At the rev-vdW-DF2 level, SiHN(C(CH3)(NCH3))(CH3) adsorbed on Sc/Si-terminated ScSi(010) (axes c < a < b) (remark: the program warned about an electronic state) shows an internal N-Si bond length of the adsorbate of 2.01 Å and an internal Si-H bond length of the adsorbate of 1.59 Å.

At the optB88-vdW//rev-vdW-DF2 level, decomposition of surface-bound cyclo[CH(SiI3)CHCHCHCH] to surface cyclopentadienyl and surface SiI3 on NbSi2(10-12) terminated by Si (remark: the same calculation in rev-vdW-DF2 missed its lab check) shows a transition-state energy relative to the adsorbed reactant of 0.75 eV and an apparent activation barrier, referenced to the gas-phase reactant of -0.78 eV.

According to RPBE, Si dangling bond back-bonded to two Si and one O near the interface of the HfO2/SiO2/Si(001) stack (0.6 Å into the Si from interface 1, the upper (001) face of Si against SiO2, total charge 0, reaction: Si• + H2S → Si-SH + H) (remark: one path at one site in one model; the released atom ends up bonded, not free; not checked against measurements) has a relative energy of the initial state (zero: separated neutral dangling bond and H2S gas molecule) of 1.72 eV and a relative energy of the final state (zero: separated neutral dangling bond and H2S gas molecule) of 0.75 eV.

At the scalar-relativistic PBE0 level, a pair of neutral N and Ca atoms in vacuum (lowest electronic state found, relative to the separate atoms) (remark: not checked against measurements; the basis may hold a barely bound electron too tightly) shows an E_int at R = 0.5 Å of 382.7 eV.

According to DD-RSH-CAM, an interstitial chlorine atom in sinoite (Si2ON2) (remark: a lower state may be missing; a charge may not be stable; this method missed its lab check on levels) has an E_ZPL (electron capture, initial charge 0) of 5.40 eV, a Franck–Condon relaxation energy on electron trapping by the 0 charge state of 1.60 eV, a mean phonon energy of the q → q − 1 electron-capture transition with q = 0 of 75 meV, a lower bound on the Huang–Rhys factor S for electron capture in charge state 0 of 21.4, a classical electron capture barrier for charge state 0 of 2.27 eV and an emission maximum assuming radiative electron capture by a center of charge 0 of 3.80 eV.

According to r2SCAN ΔSCF on r2SCAN+rVV10 geometries, a C atom (in C5H9O2; bonded to 4 C) of reacted tBuCOOH (split into C5H9O2 (on Hf) and H (on O)) on am-HfO2 with a surface OH concentration of 6.7 per nm² (coverage 0.84 per nm²) (remark: not checked against measurements; one small patch, and a learned potential made the glass; other products may be lower) has a core-level C 1s binding-energy shift (relative to C bonded to 4 C in gaseous tBuCOOH) of -1.06 eV, an initial-state part of the C 1s shift (relative to C bonded to 4 C in gaseous tBuCOOH) of -0.01 eV and a final-state (screening) part of the C 1s shift (relative to C bonded to 4 C in gaseous tBuCOOH) of -1.05 eV.

At the PBE0-D3(BJ)/SMD//B3LYP-D4 level, the aqueous cleavage of the Si-O bond of Si(OH)2(O⁻)-OSiH3 (a cluster model of SiO2 in an alkali) by acid hydrolysis with H3O⁺ (3 further explicit waters, etchant at 1 mol/L, associative path) (remark: this method missed its lab check) shows a relative Gibbs energy of the pre-reactive complex (25 °C, separated reactants as zero) of -69.1 kJ/mol, a ΔG‡(TS1) vs. separated reactants (Si–O formation, 25 °C) of -17.6 kJ/mol, a relative free energy ΔG of the adduct IM1 at 25 °C (separated reactants taken as zero) of -20.1 kJ/mol, a free energy of intermediate 2 (an adduct) with respect to the isolated reactants at 25 °C of 4.2 kJ/mol and a product-complex free energy at 25 °C, referenced to the free reactants of -55.1 kJ/mol.

At the vdW-DF2 level, Bi(OtBu)3 adsorbed on bare Cu(111) (coverage 0.67 per nm², intact) (remark: the same calculation in r2SCAN+rVV10 missed its lab check) shows an adsorbate binding energy E_b (more negative = stronger binding) of -1.48 eV.

At the r2SCAN+rVV10 level, Ga,F-codoped t-Hf0.5Zr0.5O2 (P42/nmc) with 3.12% Ga on the cation sublattice and 1.56% F on the anion sublattice (stress-free, one quasi-random Zr16Hf15GaO63F cell) shows a Bader charge of Ga (average) of 2.00 e, a Bader charge of Hf (average) of 2.74 e, a Bader charge of Zr (average) of 2.70 e, a Bader charge of O (average) of -1.36 e and a Bader charge of F (average) of -0.81 e.

At the optB88-vdW//rev-vdW-DF2 level, the reaction ZnCl* → Zn* + Cl* on Mo(110) (remark: this method puts whole depositions too far uphill) shows a reaction energy relative to isolated adsorbed species, without coadsorbate interactions of -0.59 eV.

According to PBE0-D3(BJ) on r2SCAN+rVV10 geometries, one N2 molecule in p-OSG (SiCOH) with 2 CH3 per 3 Si (cell composition Si27C18O45H54) (at one cell's lowest site, centred 2.84 Å from the nearest atom of the undisturbed glass, closest contact N to H 2.73 Å) (remark: not checked against measurements; the glass is a bond-switching model) has a ΔE_sol (free gas → dissolved state, negative if exothermic) of -0.21 eV.

According to PBEsol + Boltzmann transport with a constant mean free path, HfMo2 in P63/mmc, No. 194 (r2SCAN structure) (remark: the same calculation in r2SCAN missed its lab check) has a 1/(e·abs(mean R_H)) at 295 K of 7.23 ×10²² cm⁻³ and a carrier Hall mobility normalised to a mean free path of 1 nm at 295 K of 0.587 cm2/V·s.